DFT results

HSE06 hybrid DFT gives TlV3O8 (P21/m) a calculated minimum direct band gap of 2.86 eV and a calculated band gap including spin-orbit coupling of 2.85 eV.
HSE06 hybrid DFT predicts that inverse spinel FeGa2O4 (#74) has a calculated minimum direct band gap of 1.25 eV, a calculated density of 5.91 g/cm³ and a signed distance to the hull of all other phases (positive above) of 18 meV per atom.